We ran PBEsol ΔSCF on r²SCAN geometries on a S dopant on an O site (S_O) in monoclinic HfO2 [P2_1/c] (charge +4, on the O site with 3 Hf at 2.04 to 2.14 Å, atom: O with 1 S at 1.63 Å and 3 Hf at 2.21 to 2.40 Å, 1.6 Å from the defect) (remark: such values missed their lab check; metastable, as the same atoms form a lower defect) and found that its O 1s XPS chemical shift vs. the equivalent site in the defect-free crystal is 3.13 eV and its O 1s core-level shift with respect to the site-averaged pristine bulk value is 2.89 eV.
We ran r²SCAN ΔSCF on r²SCAN+rVV10 geometries on an O atom (in C2H3O2; bonded to C, and to Si of the surface; one of 2 alike) of reacted acetic acid (split into C2H3O2 (on C and Si) and H (on C)) on bare 4H-SiC(11-20) (coverage 0.93 per nm²) (remark: not checked against measurements; other products may be lower) and found that its O 1s XPS chemical shift referenced to the O atom bonded to C in the free AcOH molecule is -1.59 eV, its O 1s CLS in the initial-state approximation, relative to O bonded to C in isolated AcOH molecules is 0.77 eV and its final-state term of ΔBE(O 1s) vs. gas-phase AcOH (reference O bonded to C) is -2.36 eV.
When an O atom (bonded to 2 Si at 1.64 to 1.76 Å and 1 Ti at 2.17 Å; 3.0 Å from the defect's centre; 2.1 Å into the amorphous SiO2 from the electrode's outer plane) at H on O's site (2.0 Å into the amorphous SiO2 from the electrode's outer plane) in a stack of amorphous SiO2 sandwiched between TiN(001) electrodes with 1.7 additional O atoms/nm² is calculated with r²SCAN ΔSCF (remark: atoms' shifts narrowly missed their lab check; one small model of the interface), the O 1s binding energy shift with respect to the same atom without the defect is -0.79 eV.
When an O atom (bonded to 4 Hf at 2.09 to 2.29 Å; 2.4 Å from the defect's centre; 3.8 Å into the monoclinic HfO2(001) from the electrode's outer plane) at an O vacancy (4.5 Å into the monoclinic HfO2(001) from the electrode's outer plane) in a stack of (001)-oriented monoclinic HfO2 between two (111)-oriented TiN electrodes is calculated with LAK ΔSCF on r²SCAN geometries (remark: atoms' shifts narrowly missed their lab check; one small model of the interface), the O 1s binding energy shift with respect to the same atom without the defect is 0.10 eV.